ωB97M-V//ωB97X-D3(BJ) predicts that the unimolecular decomposition of the isolated W(CO)<sub>4</sub>(N<sub>2</sub>) cation to W(CO)<sub>4</sub> + N<sub>2</sub>⁺ (remark: not checked against measurements; far from the other functionals) has a dissociation energy at 0 K of 9.21 eV.